Simulation summary

At the DFT-r2SCAN level, trigonal Al2GaN2P [P3m1] (-1.5% uniaxial strain parallel to [11-20]) shows a unit-cell edge length a of 3.355 Å, a c of 8.448 Å, a theoretical density of 3.722 g cm⁻³, a nearest-neighbor distance averaged over all atoms of 1.985 Å, a smallest first-neighbour distance of gallium of 1.963 Å and a maximum distance from Ga to its first-shell neighbors of 2.031 Å. At the DFT-r2SCAN level, orthorhombic Au3Mn2Nb3Ti3Zr [Cmm2] shows a mean Zr–neighbor distance (14 nearest neighbors) of 3.035 Å.